First-principles data

HSE06 at r2SCAN's lattice run on gallium monoarsenide, oxygen–zinc complex (O_{As}–Zn_{Ga}), charge state 0, C_3v symmetry finished: average O–Ga bond length (3 bonds of the defect O, 64-site supercell, single k-point) = 2.018 Å